{"compound": "MgRhSi2", "space_group": "Cmcm", "method": "DFT-r2SCAN", "electronic density of states near the Fermi level (within about 0.4 eV) [states/eV per atom]": 0.251}
{"compound": "AuCu7", "space_group": "Fm-3m", "system": "neutral gold-site vacancy, periodic cell with 32 atoms", "method": "SOGGA", "electronic density of states near the Fermi level (within about 0.4 eV) [states/eV per atom]": 0.316}
{"compound": "Cu9GeZn2", "space_group": "P4/mmm", "system": "neutral copper-site vacancy (site 2 of 4), periodic cell with 48 atoms", "method": "r2SCAN+D3(BJ)-ATM", "electronic density of states near the Fermi level (within about 0.4 eV) [states/eV per atom]": 0.279}
{"compound": "NiAs-type AuSn", "method": "DFT-r2SCAN", "electronic density of states near the Fermi level (within about 0.4 eV) [states/eV per atom]": 0.329}
{"compound": "CoMg4NiSc4", "space_group": "Cmmm", "method": "DFT-PBEsol", "electronic density of states near the Fermi level (within about 0.4 eV) [states/eV per atom]": 0.680, "spin polarization near EF [%]": -1.52, "energy of mixing ΔE_mix (reference states: Mg2Sc2Co and Mg2Sc2Ni, both in space group I4/mmm) [meV per atom]": 2.519}
{"compound": "Au4PtU", "space_group": "F-43m", "method": "DFT-PBEsol", "electronic density of states near the Fermi level (within about 0.4 eV) [states/eV per atom]": 1.700, "spin polarization near EF [%]": 67.83, "largest on-site spin moment [μ_B]": 2.068}
{"compound": "UAuSb2", "space_group": "P4/nmm", "system": "In substituting for Sb (8-fold site), 1 in 16", "method": "PBEsol+D3(BJ)-ATM", "electronic density of states near the Fermi level (within about 0.4 eV) [states/eV per atom]": 1.684, "spin polarization near EF [%]": 1.35, "total magnetization of the cell [μ_B]": 0.538, "largest on-site spin moment [μ_B]": 2.153}
{"compound": "Al4La3Si6", "space_group": "P-3m1", "system": "neutral lanthanum-site vacancy (12-fold site), periodic cell with 52 atoms", "method": "DFT-r2SCAN", "electronic density of states near the Fermi level (within about 0.4 eV) [states/eV per atom]": 0.304}
{"compound": "IrRhY2", "space_group": "P4/mmm", "system": "gold incorporated on the rhodium sublattice, substituted fraction x = 1/8", "method": "DFT-PBEsol", "electronic density of states near the Fermi level (within about 0.4 eV) [states/eV per atom]": 0.447}
{"compound": "BCaPt3", "space_group": "Pm", "system": "neutral boron on the platinum site (12-fold site), periodic cell with 30 atoms", "method": "DFT-HSE06", "electronic density of states near the Fermi level (within about 0.4 eV) [states/eV per atom]": 0.235}
{"compound": "NPtScTi2", "space_group": "I4/mcm", "system": "neutral platinum-site vacancy, periodic cell with 30 atoms", "method": "r2SCAN+SOC", "electronic density of states near the Fermi level (within about 0.4 eV) [states/eV per atom]": 0.549}
{"compound": "MgP3Rh4Y2", "space_group": "C222", "method": "AM05", "electronic density of states near the Fermi level (within about 0.4 eV) [states/eV per atom]": 0.455}